{"compound": "Be:Hf0.5Zr0.5O2 in the antipolar Pbca phase, 3.12 cation% Be, with compensating V_O on 1.56% of O sites", "system": "lattice-matched to the polar phase's (001) plane under +2% biaxial strain, own minimum-energy orientation, cation disorder from a single Zr16Hf15BeO63 SQS", "method": "r2SCAN+rVV10", "ECN(Be)": 3.0, "mean bond distance of Be to its bonded neighbours [Å]": 1.567, "ECN(Hf)": 6.7, "mean bond distance of Hf to its bonded neighbours [Å]": 2.139, "ECN(Zr)": 6.7, "mean bond distance of Zr to its bonded neighbours [Å]": 2.157}